Formula  Symmetry  System  Method  Remark  Maximum zone-center phonon frequency (no LO-TO splitting) [cm⁻¹]
Mn2CrSn  F-43m, #216  -  HSE06  without LO-TO splitting  196
stibnite Sb2S3  Pnma  +1% uniaxial strain along [001]  HSE06+D3  without LO-TO splitting  362
SrCu4As2  R-3m, #166  -  PET-OMat-S (machine-learned potential)  without LO-TO splitting  198
YZrAl4  F-43m, #216  -  HSE06  without LO-TO splitting  437